## clean Rh(111) surface, surface Rh atom (bonded to H and 9 Rh; level with the adsorbate-free surface's top heavy atom; one of 2 alike) beside the adsorbed product of the step NH2* → NH* + H* (earlier: NH2 is adsorbed alone), coverage 1.01 × 10¹⁴ cm⁻²
r2SCAN ΔSCF on r2SCAN+rVV10 geometries results
remark: the product may have lower forms
Rh 3d5/2 BE (vs. EF, one-point calibration to experiment): 306.83 eV
ΔEB(Rh 3d5/2) relative to the substrate line: -0.39 eV
Rh 3d5/2 core-level shift excluding final-state screening, relative to the same line of the substrate: -0.44 eV
ΔBE_final(Rh 3d5/2) vs. substrate peak: 0.05 eV

## anatase TiO2 with 1 La for Ti and 1 Cl for O in 16 formula units, lowest arrangement found, stress-free, space group P1
r2SCAN+rVV10 results
remark: not checked against measurements
proportion of the valence band edge derived from oxygen states: 0.94
proportion of the valence band edge derived from titanium states: 0.05
fraction of Ti character at the bottom of the conduction band: 0.96

## amorphous In-Zn oxide (In:Zn = 2:1), O atom (bonded to 3 In and 1 Zn; 3.36 Å from the defect) at an O vacancy with one H 3.8 Å away (charge -1; as H on metal; the missing O was bonded to 3 In and 1 Zn; the metals nearest to the vacant site are Zn at 1.8 Å, In at 1.8 Å, In at 2.2 Å, Zn at 2.9 Å and In at 3.2 Å)
DFT (r2SCAN) results
remark: not checked against measurements; a learned potential made the glass; it may ionize in a larger cell; metals trap two of the electrons, and in HSE06 such forms are almost never as stable as charge +1; without the cell's charged background, about 0.2 eV higher per unit of positive charge; with the core hole its sign may differ
O 1s binding energy shift without final-state effects, relative to the O average in the defect-free film: 0.30 eV
initial-state O 1s core-level shift (CLS) from the same atom's binding energy in the pristine structure: 0.10 eV

## beta-gallia (C2/m, No. 12), Se_O, O sublattice position coordinated by 3 Ga atoms, mean separation 1.91 Å, total spin magnetization 1 μB (charge state +3), 0 μB (charge state +2)
HSE06 + one-dimensional multiphonon theory results
remark: one charge is never the lowest (negative U); other routes probably dominate; depends on where the coupling is taken; such values missed their lab check badly, and real capture can be far faster
direct multiphonon-emission cross section for conduction-band electron capture at 300 K, q = +3: 1.6e-22 cm²
direct multiphonon-emission cross section for conduction-band electron capture at 150 K, q = +3: 1.6e-24 cm²
direct multiphonon-emission cross section for conduction-band electron capture at 450 K, q = +3: 6.9e-21 cm²
Cn (300 K, direct multiphonon capture, defect charge q = +3 before capture): 3.5e-15 cm³/s
activation energy of the electron capture cross-section near 300 K, charge state +3: 0.23 eV

## a-Si₃N₄ (4.3 F nm⁻², 4.3 NH nm⁻²), etch step F2(g) → F (on a further H) + F (on a further N), with the surface's N-H parted, which frees HF (the first reaction of F2 near the Si-N back bond of (*N)3SiF), near the site: one N that starts bonded to Si at 1.74, Si at 1.77 and Si at 1.79 Å, 1.16 nm² cell
HSE06-D3(BJ)//r2SCAN+rVV10 results
remark: its edge-sharing tetrahedra may be unusually reactive; one patch of a glass that a learned potential made; one site of one small amorphous model; the surface is metastable, as it has a lower form
calculated energy gap Eg of the thin slab with its surface states after reaction, before product desorption: 4.90 eV

## tetragonal ZrO₂ (P42/nmc) whose O sites are 3.12% vacant, uncompensated, constrained to polar-phase (001) (ε_biaxial = -2%), own most stable orientation, Zr₃₂O₆₂ per cell
r2SCAN+rVV10 results
mean of the two in-plane normal stresses (positive in tension): -6.9 GPa

## wurtzite gallium(III) nitride (P6₃mc, No. 186), Be_Ga–V_Ga, minimum-energy configuration at every charge state
hybrid DFT (HSE06) results
remark: the pair may not be bound; not checked against measurements
ε(-2/-3) − E_VBM at ΔV/V = -1.5% (hydrostatic): 2.222 eV
ε(-2/-3) − E_VBM at ΔV/V = +1.5% (hydrostatic): 2.183 eV
(-2/-3) charge transition level above the VBM at -2% biaxial strain in the (001) plane: 2.214 eV
(-2/-3) charge transition level above the VBM at +2% biaxial strain in the (001) plane: 2.047 eV
(-2/-3) charge transition level above the VBM at -1% strain under uniaxial stress along [100], most favorable defect orientation: 2.166 eV
(-2/-3) charge transition level above the VBM at +1% strain under uniaxial stress along [100], most favorable defect orientation: 2.172 eV

## bixbyite yttrium(III) oxide, Ge_Y–Ge_Y, charge -1, spin 1/2, on the Y site with 6 O at a mean 2.28 Å and the Y site with 6 O at a mean 2.28 Å, about C1 symmetry, nucleus: Ge with 3 O at 1.78 to 1.87 Å, part of the defect and with the most spin
hybrid DFT (HSE06) results
remark: this charge is never the stable one
germanium-73 quadrupole coupling constant (QCC): 31.3 MHz
asymmetry parameter η: 0.74
atomic spin population (Voronoi partitioning): 0.502 electrons
PAW-sphere s spin population of the atom: 0.222 electrons
net p-electron spin within the atom's projector augmented-wave sphere: 0.159 electrons
d-projected spin magnetization within the atom's PAW sphere: 0.003 electrons

## amorphous oxide of In and Zn in the atomic ratio 1:3, Zn atom (bonded to 4 O; 3.82 Å from the defect) at an O vacancy (charge 0; the missing O was bonded to 2 In and 1 Zn; nearest metals Zn at 1.2 Å, In at 1.9 Å, In at 2.1 Å, Zn at 3.2 Å and Zn at 3.4 Å)
HSE06 on r2SCAN geometries results
remark: such values missed their lab check; a learned potential made the glass
zinc-67 quadrupolar coupling C_Q: 30.0 MHz

## bare W(110), band of the antisymmetric deformation of CH3 bonded to Si and W (mixed with the umbrella of CH3 bonded to Si and W; the lower in wavenumber of 2 such; 2 modes per cell) at the reacting site after the step SiMe3(NMe2) → SiMe3* + NMe2*, 1.1 nm² cell
rev-vdW-DF2 results
remark: not checked against measurements; the product may have lower forms
IIR per cell (E ⊥ surface): 0.2 km/mol

## non-crystalline CaMgSi₂O₆, reaction Si-O + HF → Si-F + H-O of one molecule with one Si-O bond, at one 1.62 Å bond between the attacked Si (bonded to 4 O) and the leaving O (bonded to 1 Si and 2 Mg, at 110° and 120° to the bond), selected for its low transition state
PBE0-D3(BJ) on r2SCAN+rVV10 geometries results
remark: barely checked against measurements; a learned potential made the glass; other bonds change too; probably about 0.2 eV too low, to judge by coupled cluster on molecules; the search is unsure in glasses with a metal; the highest of 2 saddles; includes the molecule's move from another atom, where it may react more easily; the attacked bond doesn't fully break
E_act with respect to the molecule's most favorable state next to the bond: 0.09 eV

## initially clean GaAs(110) with 3.0 Cl atoms added per nm², recoil ejection of GaCl from the surface, outward-normal kick to the whole GaCl group incl. shared ligands, 3 Ga-As and 1 Cl-Ga bonds to the surface, Ga 1.91 Å below the highest atom, 1.35 nm² cell, 0 K, one trajectory, 5.882 eV recoil
r2SCAN molecular dynamics results
out-of-plane translational kinetic energy of the GaCl group at time 232.96 fs: 0.30 eV

## gas-phase dissociative ionization e⁻ + IrCp(CO)(thf) → Ir(CO)(thf)⁺ + Cp + 2 e⁻, thf: tetrahydrofuran
PBE0-D3(BJ)//ωB97X-D3(BJ) results
remark: not checked against measurements
thermochemical threshold Eth(0 K): 10.03 eV

## In-Ga-Zn oxide (amorphous, 1:1:4 metal atomic ratio), O atom (neighbours Zn at 1.96 Å (which has 4 O), Zn at 2.04 Å (4 O), Zn at 2.05 Å (4 O), In at 2.14 Å (5 O); 2.43 Å from the defect) at an O vacancy (charge +2; the missing O was bonded to 1 In and 3 Zn; nearest metals Zn at 1.8 Å, Zn at 2.0 Å, Zn at 2.2 Å, In at 2.4 Å and Ga at 3.5 Å)
DFT (r2SCAN) results
remark: not checked against measurements; a learned potential made the glass; without the cell's charged background, about 0.2 eV higher per unit of positive charge; with the core hole its sign may differ
O 1s binding energy shift without final-state effects, relative to the O average in the defect-free film: 0.47 eV
initial-state O 1s core-level shift (CLS) from the same atom's binding energy in the pristine structure: 0.42 eV

## an extra B atom in amorphous TaC, relaxed from the largest voids, mean over sites
PBEsol on r2SCAN geometries results
remark: the same calculation in r2SCAN missed its lab check; a learned potential made the glass; the glass settled further at some sites; single hops understate the barrier to diffusion
min Em (single hop): 0.65 eV
solution energy at the transition state of the lowest-barrier hop (bulk B reference): 0.64 eV

## amorphous In-Ga-Zn oxide (In:Ga:Zn = 1:4:1), O atom (bonded to 1 In, 2 Ga and 1 Zn; to 1 In, 1 Ga and 1 Zn without the defect; 2.57 Å from the defect) at interstitial H (charge -1; as H on metal; nearest metals Ga at 1.8 Å, In at 1.9 Å, Ga at 2.2 Å, Ga at 3.2 Å and Ga at 3.3 Å)
DFT (r2SCAN) results
remark: not checked against measurements; a learned potential made the glass; usually not the lowest form at this charge; includes a lasting rearrangement of the glass; without the cell's charged background, about 0.2 eV higher per unit of positive charge; with the core hole its sign may differ
O 1s binding energy shift without final-state effects, relative to the O average in the defect-free film: 0.20 eV
initial-state O 1s core-level shift (CLS) from the same atom's binding energy in the pristine structure: 0.40 eV

## Si(CH₃)(OH)₂-NHSiH₃ + HF₂⁻ + NH₄⁺ reaction (aqueous, Si-N cleavage, SiCN cluster model), reactants plus 3 explicit H2O, preformed etchant complex conc. 1 M, associative mechanism
r2SCAN-D4/SMD//B3LYP-D4 results
remark: this method missed its lab check; ωB97M-V's Si-N barriers are far below those from measured etch rates
activation free energy at 25 °C (largest rise from the reactants or any earlier minimum): 54.0 kJ mol⁻¹
per-bond log10 TST rate (rate in s⁻¹) for 1 M preassociated etchant at T = 25 °C: 3.3

## Si-N cleavage reaction in the SiN_x wet etch by aqueous H₃PO₄ (model cluster SiF₃-N(SiH₃)₂), 4 extra explicit H2O, [etchant] = 1 M, associative pathway
r2SCAN-D4/SMD//B3LYP-D4 results
remark: this method missed its lab check; ωB97M-V's Si-N barriers are far below those from measured etch rates
activation free energy at 25 °C (largest rise from the reactants or any earlier minimum): 30.3 kJ mol⁻¹
common logarithm of the transition-state theory (TST) rate per bond per second in 1 molar etchant at 25 °C: 7.5

## In-Ga-Zn oxide (amorphous, 1:1:2 metal atomic ratio), O atom (bonded to 1 In, 1 Ga and 2 Zn; 3.57 Å from the defect) at an O vacancy (charge +2; the missing O was bonded to 2 In and 2 Zn; nearest metals Zn at 2.3 Å, In at 2.3 Å, In at 2.3 Å, Zn at 2.8 Å and Zn at 3.2 Å)
LAK on r2SCAN geometries results
remark: such values missed their lab check; a learned potential made the glass
oxygen-17 quadrupolar coupling C_Q: 3.74 MHz

## amorphous oxide of In and Ga in the atomic ratio 1:2, O atom (bonded to 2 In and 1 Ga; 3.44 Å from the defect) at an O vacancy holding one H (charge -1; as H on metal; the missing O was bonded to 2 Ga; nearest metals Ga at 1.4 Å, Ga at 1.7 Å, Ga at 2.6 Å, In at 2.9 Å and In at 3.5 Å)
LAK on r2SCAN geometries results
remark: such values missed their lab check; a learned potential made the glass; metals trap two of the electrons, and in HSE06 such forms are almost never as stable as charge +1
oxygen-17 quadrupolar coupling C_Q: 3.35 MHz

## orthorhombic iridium monosilicide (Pnma, No. 62), vacancy-mediated W diffusion, Ir sublattice, paired with V_Ir, lattice parameters b < a < c
DFT (r2SCAN) results
remark: not checked against measurements
solute–vacancy binding enthalpy at 0 K (positive when the pair is bound): 0.10 eV

## zinc-blende GaSb (F-43m), Si on Sb's site, charge -1, Td symmetry, local vibrational mode: the only one, 3-fold degenerate
DFT (r2SCAN) results
KE(defect Si)/KE(mode): 0.80
squared amplitude of the normalized mass-weighted eigenvector on a Ga atom 2.43 Å from the defect Si, largest of 4 such values: 0.05
2nd largest fractional contribution to the mode kinetic energy among the 4 Ga neighbours 2.43 Å away from the Si of the defect: 0.05
fraction of the mode's kinetic energy on a Ga atom 2.43 Å from the defect's Si atom (3rd largest fraction among 4 such atoms): 0.05
squared amplitude of the normalized mass-weighted eigenvector on a Ga atom 2.43 Å from the defect Si, 4th largest of 4 such values: 0.05

## reaction Ru(C6H6)(chd)* → Ru(cyclo[CCHCHCHCHCH])(chd)* + H* on Al-terminated RuAl(100) precovered with 14.9 Al per nm², 1.61 nm² cell, chd: 1,3-cyclohexadiene
r2SCAN+rVV10//rev-vdW-DF2 results
remark: the same calculation in rev-vdW-DF2 missed its lab check on clean surfaces' barriers; the layer is metastable
activation energy from the adsorbed reactant: 1.05 eV
TS energy vs. gas-phase reactant: 0.24 eV

## amorphous Al₂O₃/amorphous InGaZn₄O₇ heterostructure, Al atom (bonded to 4 O at 1.79 to 1.96 Å and 1 S at 2.29 Å; bonded to the added S; 2.2 Å into the amorphous Al2O3 from the interface) at an O vacancy with added S (charge 0; 0.1 Å into the amorphous Al2O3 from the interface) in a stack
HSE06 ΔSCF results
remark: atoms' shifts narrowly missed their lab check; one small model of the interface; includes a wider rearrangement of the stack; the frozen core made Al's shifts 12% off in test molecules
ΔEB(Al 2p) relative to the same atom in the defect-free system: -0.35 eV

## HfO₂:Y (Pca2₁, 12.5% cation-site substitution, 3.12% of O sites vacant for charge balance), ε = +2% (biaxial), (001) film, Hf₂₈Y₄O₆₂ SQS supercell, uniform P reversal, spacer and polar layers trading places
DFT (PBEsol) results
remark: not checked against measurements
ferroelectric switching barrier: 41.3 meV per formula unit
end-point energy difference of the switching path (final minus initial) at fixed dopant arrangement: 29.1 meV per formula unit
spontaneous polarisation along c, taken as half the switched charge: 38.8 μC/cm²

## reaction Sc(acac)3(g) + SiH3CH3(g) → ScSi(s) + 9/4 CH3C(O)CHCCH2(g) + 15/4 CO(g) + 19/4 H2(g) + CH4(g), acac: acetylacetonate
r2SCAN+rVV10//rev-vdW-DF2 results
remark: this method missed its lab check, putting depositions too far uphill
electronic contribution to the reaction energy: 15.68 eV
ΔG_rxn (200 °C, each gas at 1 bar): 7.57 eV
ΔG_rxn (300 °C, each gas at 1 bar): 6.13 eV
ΔG_rxn (400 °C, each gas at 1 bar): 4.70 eV

## amorphous oxide of In and Ga in the atomic ratio 2:1, O atom (neighbours Ga at 1.87 Å (which has 5 O), In at 2.17 Å (6 O), In at 2.28 Å (6 O), In at 2.41 Å (6 O)), non-defective cell, melt-quench realization 8, spectrum broadened by 1 eV, photon energies calibrated using the experimental ZnO peak
LAK with a full core hole on r2SCAN geometries results
remark: not checked against measurements; a learned potential made the glass
O K-edge XANES peak height (absolute cross section, peak 1 of 2): 1.58 Mb
σ_peak (O K-edge, 2nd of 2 peaks): 0.69 Mb

## reaction H2O2* → 2 OH* on Ir(111) precovered with 1.9 hfac per nm², 1.61 nm² cell, hfac: hexafluoroacetylacetonate
rev-vdW-DF2 results
remark: this method missed its lab check on clean surfaces' barriers; the saddle has no imaginary mode on a rigid slab; any barrier to entering the layer is left out; the saddle is mainly another motion than the bond's breaking
TS energy vs. gas-phase reactant: -0.88 eV

## amorphous In-Ga-Zn oxide (In:Ga:Zn = 1:3:2), O atom (bonded to 2 In and 2 Ga; 3.28 Å from the defect) at an O vacancy (charge 0; the missing O was bonded to 1 In and 2 Ga; nearest metals Ga at 1.6 Å, Ga at 1.8 Å, In at 2.5 Å, Ga at 3.0 Å and Zn at 3.2 Å)
LAK on r2SCAN geometries results
remark: such values missed their lab check; a learned potential made the glass
oxygen-17 quadrupolar coupling C_Q: 3.15 MHz

## Pt(CO) adsorbate on the Si-terminated (011) surface of PtSi (axis setting b < a < c) precovered with 5.1 Cl atoms per nm², surface cell area 1.58 nm²
r2SCAN+rVV10//rev-vdW-DF2 results
remark: the same calculation in rev-vdW-DF2 missed its lab check on clean surfaces; the surface itself rearranges
formation energy w.r.t. Pt(s) + CH₄(g) + H₂O(g) + H₂(g): 2.10 eV
adsorption energy relative to that on the clean surface (positive = destabilized): 0.81 eV

## decomposition of SiH₂I₂* to SiH₂I* + I* over silicon-terminated Mo₃Si(110) with preadsorbed oxygen (17.0 atoms/nm²), surface cell area 1.35 nm²
rev-vdW-DF2 results
remark: this method missed its lab check on clean surfaces' barriers; the surface itself rearranges; the layer rearranges into a lower form than its reference; it may split as it lands; the layer has a lower arrangement that the search missed; counts from the reactant's rearranged layer; the top may be too high, as its layer is in a higher form than the reactant's; the search may have missed a lower arrangement of the layer; may include a further rebuilding of the surface; only an estimate, as no saddle converged
activation energy from the adsorbed reactant: 1.38 eV

## H-covered Si₀.₅Ge₀.₅(100) surface (2×1, 1 H on each dimer atom), etch step (*Ge)(*Si)(*SiH)GeF + HF(g) + H2O(g) → (*Si)(*SiH)GeF2 + *GeH + H2O(g) (HF breaking the Ge-Ge back bond, with H2O as the proton's relay), initial d(Ge–F) = 1.77 Å, d(Ge–Si) = 2.40 and 2.47 Å, d(Ge–Ge) = 2.44 Å at the reacting Ge, cleaved bond 2.44 Å, cell area 1.22 nm²
rev-vdW-DF2//r2SCAN+rVV10 results
remark: r2SCAN+rVV10 missed its lab check on barriers; one random arrangement of the alloy
ΔE‡ relative to the adsorbed reactants: 1.51 eV
ΔE‡ measured from the separated reactants: 0.50 eV
reverse barrier from the adsorbed products: 0.66 eV